RPBE//r²SCAN+rVV10 gives the reaction NH3(g) + CH3* → NH2* + CH4(g) (exchange with a surface group; the molecule's H atom bonds to the surface group's C atom, and the rest of the molecule stays on the surface) at a surface Ga atom on otherwise clean GaN(101̄0) at ε∥ = +1.5% (co-adsorbed H on an adjacent N, slab supercell with 1.35 nm² surface area per side) (remark: not checked against measurements; includes a rearrangement after desorption) an E_des of the gaseous product of -0.62 eV.
HSE06-D3(BJ)//r²SCAN+rVV10 with a ωB97M-V cluster correction predicts that the etch step (*O)2SiF2 + HF(g) + H2O(g) → (*O)SiF3 + *OH + H2O(g) (HF breaking the Si-O back bond, with H2O as the proton's relay; once the site has reacted with 2 HF) on bare α-quartz SiO2(0001), closed by siloxane bridges (1.44 nm² cell) (remark: not checked against measurements; a better way to the gas may need less) has a desorption energy of the gas-phase product of 0.57 eV.
HSE06-D3(BJ)//r²SCAN+rVV10 with a CCSD(T) cluster correction gives the reaction Si-H* + VCl4 → Si-VCl3* + HCl (ligand exchange on a hydrogen-ended surface) on H-saturated Si(100)-(2×1) dimer surface, one H per dimer atom (1.18 nm² slab cell) (remark: not checked against measurements) an E_des of the gaseous product of 0.14 eV.
ωB97M-V//r²SCAN+rVV10 gives the reaction NH3(g) + CH3* → NH2* + CH4(g) (exchange with a surface group; the molecule's H atom bonds to the surface group's C atom, and the rest of the molecule stays on the surface) at a surface Ga atom on otherwise clean GaN(10-10), with one Al atom in the nearest like top site that isn't bonded to the site (a neighbouring N bears H, 1.32 nm² cell) (remark: not checked against measurements; includes a rearrangement after desorption) an E_des of the gaseous product of -0.08 eV.